With PBEsol, we obtain for the band of the C-C stretch of CH bonded to two C and Hf (one mode per cell) at the reacting site before the step O-H* + (O)2Hf(C5H5)(NMe2)* → (O)3Hf(C5H5)* + HNMe2 (earlier: HfCp(NMe2)3 binds at O-H and loses NMe2 as HNMe2, then the grafted group loses NMe2 as HNMe2 to another O-H) on a-SiO2 (4.1 OH/nm²) (1.5 nm² surface cell) (remark: not checked against measurements; one small patch, and a learned potential made the glass; rough, from few k-points) an infrared intensity (per cell, summed over both in-plane directions) of 0.8 km/mol.
Calculations on the complex formed by nitrogen-site sulfur and gallium-site lithium (SN–LiGa) in wurtzite GaN (spin state with total moment 2 μB for defect charge +1 and 1 μB for defect charge 0) with DD-r²SCAN (remark: such values missed their lab check) yield an effective phonon energy (charge +1, along the +1/0 configuration coordinate) of 34 meV, a relaxation energy (charge 0, from the geometry of charge +1) of 0.75 eV, a Huang Rhys factor (charge 0, from the geometry of charge +1) of 17, an effective phonon energy (charge 0, along the +1/0 configuration coordinate) of 40 meV and an emission width at 0 K (electron capture at charge +1) of 0.45 eV.
With PBEsol on HSE06 geometries, we obtain for aluminum-site chromium (CrAl) in wurtzite AlN (charge +1, spin 1, about C3v symmetry, nucleus: N with 1 Cr at 1.86 Å and 3 Al at 1.93 to 1.94 Å, 1.86 Å from the atom with the most spin, mean of 3 alike) an isotropic ¹⁴N hyperfine coupling a of -3.08 MHz, an axial ¹⁴N hyperfine coupling b (A∥ = a + 2b) of -0.89 MHz, a quadrupole coupling eQVzz/h of ¹⁴N of 0.60 MHz and a net spin on the atom (in its Voronoi cell) of 0.011 electrons.
With HSE06, we obtain for the complex formed by hafnium-site indium and oxygen-site fluorine (InHf–FO) in monoclinic HfO2 (charge -1, spin 1/2, on the O site with 3 Hf at a mean 2.08 Å, about C1 symmetry, nucleus: F with 2 Hf at 2.09 to 2.18 Å, 1 In at 2.28 Å and 1 O at 2.37 Å, part of the defect, 2.28 Å from the atom with the most spin) (remark: this charge is never the stable one) a net spin on the atom (in its Voronoi cell) of 0.057 electrons, a net s spin on the atom (in its PAW sphere) of 0.007 electrons and a net p spin on the atom (in its PAW sphere) of 0.016 electrons.
Calculations on a single Si adatom on Si(100)-(2×1), with one H on each dimer atom with r²SCAN+rVV10 (remark: this method missed its lab check on barriers; the search for paths was incomplete; the adatom is metastable, as it's lower once it enters or rearranges the surface; it may sink or react before it hops; a lower route may have been missed; it has partly or wholly broken a bond of the surface) yield a hopping diffusion barrier in the easiest direction of 1.057 eV and a hopping diffusion barrier in the second easiest direction of 1.261 eV.
With rev-vdW-DF2, we obtain for RuOF4 on the (0001) surface of ruthenium precovered with 11.8 fluorine atoms per nm² (supercell area of 1.02 nm²) (remark: this method missed its lab check on clean surfaces) an adsorption energy (negative if bound) of -0.24 eV.
With r²SCAN on r²SCAN+rVV10 geometries, we obtain for a surface W atom (bonded to 10 W, and to Cl of the adsorbate; level with the adsorbate-free surface's top heavy atom; one of 7 alike) beside reacted NbCl5 (split into Cl2Nb (on W) and 3 × Cl (on W)) on bare W(110) (coverage 0.88 per nm²) (remark: other products may be lower) a Bader charge of W (ground state) of 0.14 e, a Bader charge of W (with the core hole, counting its charge) of -0.43 e and a range of the initial-state W 4f7/2 shifts over the like atoms (highest less lowest) of 0.15 eV.
Calculations on the band of the symmetric Ir-N stretch of NH2 bonded to two Ir (2 modes per cell) at the reacting site after the step N2H4 → NH2* + NH2* (N2H4 dissociates at its N-N bond) on clean (111) surface of iridium (1.0 nm² surface cell) with rev-vdW-DF2 (remark: such values missed their lab check in r2SCAN+rVV10; the product may have lower forms) yield a harmonic wavenumber (intensity-weighted mean) of 531 cm-1.
Calculations on Si3H8 adsorbed on Si-terminated C54-TiSi2(111) precovered with 3.9 (Cp) per nm² (supercell area of 1.82 nm²) with rev-vdW-DF2 (remark: it may split as it lands; the layer has a lower arrangement that the search missed) yield a net Bader charge on the adsorbate of 0.00 e, a work function change on adsorption of 0.07 eV and a highest harmonic wavenumber of the adsorbate of 2162 cm-1.
With PBEsol on HSE06 geometries, we obtain for F on O's site next to Sr on La's site in hexagonal La2O3 (P-3m1) (charge +1, spin 1/2, on the O site with 6 La at a mean 2.73 Å, about C1 symmetry, nucleus: Sr with 6 O at 2.38 to 2.83 Å and 1 F at 2.82 Å, part of the defect, 2.83 Å from the atom with the most spin) (remark: a lower, rearranged state exists) a quadrupole coupling eQVzz/h of ⁸⁷Sr of 52.1 MHz and a net spin on the atom (in its Voronoi cell) of -0.001 electrons.
With rev-vdW-DF2, we obtain for CHOH on Mo(110) with 2.9 preadsorbed (CH3)3CN per nm² (supercell area of 1.75 nm²) a net Bader charge on the adsorbate of -0.80 e, a work function change on adsorption of -0.02 eV and a highest harmonic wavenumber of the adsorbate of 3518 cm-1.
With HISS, we obtain for N-on-O substitution close to the Al2O3/GaN(0001) heterointerface (z = 1.1 Å into the a-Al2O3 from interface 1, GaN Ga face (0001) against amorphous Al2O3, coordinated by 2 Al and 1 Ga) (remark: one site in one model; the glass itself may hold the carrier; includes a wider rearrangement of the stack; not converged with the cell's size; its depth differs with its charge; the same calculation in HSE06 missed its lab check) a transition level above valence band of GaN (+3/+2) of 0.33 eV.
With r²SCAN+rVV10, we obtain for the reaction In-O + HCl → In-Cl + H-O of one molecule with one In-O bond in glassy InGaZnO4 (at one 2.09 Å bond picked for a low transition state and for a low product, with the attacked In bonded to 5 O, and the leaving O to 1 Zn and 2 In at angles of 93° and 132° to the bond, before the molecule comes) (remark: a learned potential made the glass) a Bader charge of the attacked In of 1.92 e and a Bader charge of the leaving O of -1.24 e.
With HSE06-D3(BJ)//r²SCAN+rVV10 with a CCSD(T) cluster correction, we obtain for the reaction N-SiF3* + NH3 → N-SiF2(NH2)* + HF (co-reactant's ligand exchange; following N-H* + SiF4 → N-SiF3* + HF; the grafted Si is bonded to one NH of the surface) on NH2/NH-terminated β-Si3N4(0001) (6.0 and 6.0 nm⁻², respectively) (cell area 1.50 nm²) (remark: not checked against measurements) an adsorption energy before reaction (negative if bound) of -0.47 eV, a reaction energy (from the separated reactants to the separated products) of 0.87 eV, a reaction energy (from the separated reactants to the adsorbed products, before desorption) of 0.23 eV and a desorption energy of the gaseous product of 0.64 eV.
With HSE06 ΔSCF on r²SCAN+rVV10 geometries, we obtain for a surface Zn atom (bonded to 4 O; 1.3 Å below the adsorbate-free surface's top heavy atom; one of 2 alike) beside the adsorbed product of the step OH* + H2S → SH* + H2O on hydroxylated (0001) surface of wurtzite ZnO with 5.6 bridging OH groups per nm² (adsorbate coverage of 0.92 per nm²) (remark: its lab check passed, but had no case like this; the slab has an unscreened polarization field; the slab's own field lowers the top's lines by roughly 0.2 eV against the substrate's; the product may have lower forms) a core-level Zn 2p3/2 binding-energy shift (relative to the substrate's own line) of 0.72 eV.
Calculations on Na on Mg's site next to a vacancy of O in MgO (Fm-3m) (charge +1, atom: Mg with 5 O at 1.96 to 2.07 Å, 2.3 Å from the defect) with PBEsol ΔSCF on r²SCAN geometries (remark: such values missed their lab check, which had only other elements; the frozen core may make Mg's shifts 10 to 20% too large) yield a core-level Mg 2p binding-energy shift (relative to the perfect crystal) of 0.72 eV.